Simulation summary

We ran LC-ωPBE on a Si dangling bond (backed by three C) near the interface of SiO2 on 4H-SiC(1-100) (0.2 Å into the 4H-SiC from interface 1, total charge 0, reaction: Si• + HF → Si-F + H) (remark: one path at one site in one model; the released atom ends up bonded, not free; not checked against measurements) and found that its energy of the initial state relative to the neutral dangling bond alone and HF in the gas is -0.25 eV.